First-principles data

Within r2SCAN+rVV10, C14H34B18CoOS4 (space group No. 1) is found to have a magnetic moment of 0.01 μB/atom. Tm2Fe2Si2C (space group No. 12) was studied in r2SCAN, where its formation energy equals -0.64 eV/atom. Within r2SCAN, BaScO(AsO4) (space group C2/c) is found to have a formation energy of -2.73 eV/atom. TiSbSe3 (space group Pnma) was studied in r2SCAN+rVV10, where its states at the Fermi level per eV per atom of its element (Ti 3d) equals 0.45, its states at the Fermi level per eV per atom of its element (Sb 5s) equals 0.002, its states at the Fermi level per eV per atom of its element (Sb 5p) equals 0.041 and its states at the Fermi level per eV per atom of its element (Se 4p) equals 0.022.